crystal  symmetry  case  functional  remark  result
Na2Mo2O7  Cmce  -  r2SCAN  -  RMS atomic displacement (Na, a axis, 298 K) 0.120 Å; b-axis RMS displacement of Na at 298 K 0.127 Å; u_rms of Na along c at 298 K 0.136 Å; RMS atomic displacement (Mo, a axis, 298 K) 0.080 Å; b-axis RMS displacement of Mo at 298 K 0.090 Å; u_rms of Mo along c at 298 K 0.099 Å
LiGaSiO4  R3  -  r2SCAN  -  elastic stiffness constant C11 154 GPa; elastic stiffness constant C12 79.1 GPa; elastic stiffness constant C13 52.7 GPa; elastic stiffness constant C33 209 GPa; elastic stiffness constant C44 38.6 GPa; elastic stiffness constant C14 0.7 GPa
Sr6CaSn(BO3)6  R-3, rhombohedral  for T = 300 K  r2SCAN  -  cubic anharmonic force as a percentage of the harmonic force at classical thermal displacements 14; 100 × τ_4ph⁻¹/τ_total⁻¹ for heat-carrying modes 11; Wigner coherence term as a percentage of total κ_L 25
Li2In2GeS6  Cc, monoclinic  -  r2SCAN  signs depend on the cell's orientation  piezoelectric matrix element d11 (strain-charge form) 4.4 pC/N; piezoelectric matrix element d12 (strain-charge form) -2.8 pC/N; piezoelectric matrix element d13 (strain-charge form) -0.7 pC/N; piezoelectric matrix element d15 (strain-charge form) 4.3 pC/N; piezoelectric matrix element d24 (strain-charge form) 8.2 pC/N; piezoelectric matrix element d26 (strain-charge form) -7.1 pC/N
BaWTeO5F2  P2_1/c, monoclinic  -  r2SCAN  -  root-mean-square displacement of Ba along one axis at 298 K 0.121 Å; root-mean-square displacement of W along one axis at 298 K 0.093 Å; root-mean-square displacement of Te along one axis at 298 K 0.093 Å; root-mean-square displacement of O along one axis at 298 K 0.121 Å; root-mean-square displacement of F along one axis at 298 K 0.131 Å
La5Cu5O13  P4/m  -  r2SCAN  -  formation energy -2.4 eV per atom
1T-HfS2  -  for T = 300 K  r2SCAN+rVV10  -  a-axis lattice thermal conductivity 19 W m-1 K-1; κ_lat (b axis) 19 W m-1 K-1; lattice thermal conductivity along the c axis 3.0 W m-1 K-1
MgRhF6  P312  -  r2SCAN and HSE06  -  high-frequency dielectric constant 2.63; ionic dielectric constant ε_ion 2.90; refractive index 1.62; Δn 0.022; normal-incidence reflectivity from ε_∞ 0.056; clamped-ion polarisability 7.80 Å³ per formula unit